First-principles data

[hybrid DFT (HSE06)] NbV2O6 in P42/mnm: theoretical bandgap = 0.00 eV
[SevenNet-l3i5 (machine-learned potential)] rhombohedral Pb2SnTiO6 in R3m, rhombohedral: formation energy from the elements = -1.83 eV atom⁻¹
[DFT (r2SCAN)] rhombohedral Al2B3P4As in R3m, rhombohedral, biaxial ε_∥ = -1%, (0001) plane: energy difference ΔE with respect to the unstrained lattice = 2.666 meV atom⁻¹, mean in-plane stress σ_∥ (positive = tensile) = -2.730 GPa
[BLYP] orthorhombic Pd7AgCuSn3 in Imm2, orthorhombic (remark: doubtful: it includes the strain energy of another functional's geometry): formation energy from the elements = -0.17 eV atom⁻¹
[DFT (r2SCAN)] monoclinic ordered Hf0.25Zr0.75Se3 in Cm, monoclinic, uniaxially strained by +1.5% along [010]: theoretical bandgap = 0.80 eV
[MS2] trigonal AlS in P-3m1, trigonal: theoretical bandgap = 1.93 eV
[DFT (r2SCAN)] monoclinic PtAuAg10 in Cm, monoclinic, uniaxially strained by +0.8% along [010]: first-shell Au bond distance (max.) = 2.921 Å, average lateral strain = -0.221 %
[hybrid DFT (HSE06)] tetragonal NaAuC2 in P4/mmm, tetragonal, +2% biaxial strain in (001), no Poisson relaxation: theoretical bandgap = 2.25 eV